{"compound": "α-cristobalite SiO2(101) with 4.9 single silanols per nm²", "system": "etch step (*NH)2(*O)SiF + HF(g) + NH3(g) → (*NH)2SiF2 + *OH + NH3(g) (HF breaking the Si-O back bond, with NH3 as the proton's relay; NH in place of two of the site's O neighbours), 1.63 nm² cell", "method": "rev-vdW-DF2//r2SCAN+rVV10", "remark": "r2SCAN+rVV10 missed its lab check on barriers; a higher saddle may lie on the way; the products lie above the transition state; the saddle covers only a later part of the step", "transition-state energy relative to the separated reactants [eV]": -0.43}